Computed values

r²SCAN+rVV10 gives BaAlPbH (P3m1) an enthalpy of formation of -0.56 eV atom⁻¹. r²SCAN+rVV10 predicts that CsAgCl3 (I4/mmm) has an enthalpy of formation of -1.41 eV atom⁻¹.